{"compound": "monoclinic NaSbS2", "space_group": "C2/c", "system": "Na vacancy", "method": "DFT-HSE06", "(0/1-) acceptor level above the valence band [eV]": 0.02, "(0/1-) acceptor level below the conduction band [eV]": 1.56}
{"compound": "wurtzite zinc oxide", "space_group": "P63mc", "system": "F–vacancy defect pair (FO–VZn)", "method": "DFT-r2SCAN", "lowest energy found relative to the nearest-neighbour configuration for defects 3.23 Å apart in charge state -1 [eV]": 0.85, "lowest energy found relative to the nearest-neighbour configuration for defects 3.79 Å apart in charge state -1 [eV]": 0.85, "lowest energy found relative to the nearest-neighbour configuration for defects 4.57 Å apart in charge state -1 [eV]": 0.84}